- Ag2GaBS4 (I-4): r2SCAN+rVV10 calculated density 4.76 g cm⁻³, E_compound − E_competing phases 10 meV atom⁻¹, cohesion energy 3.98 eV per atom
- dinickel boride (I4/mcm): r2SCAN+rVV10 shear modulus 117 GPa, tensile modulus 308 GPa
- AgAl3As2Te2 (P-4m2), (114) surface: r2SCAN+rVV10 depth of the valence band maximum below the vacuum level in semilocal DFT 4.98 eV, semilocal EA 3.86 eV
- SrHgO2 (R-3m): HSE06 net magnetic moment μ 0.00 μB/atom